Calculated properties

We ran AM05 on Li3PSe4 (Pmn2_1) and found that its electron effective mass m* is 0.69 mₑ.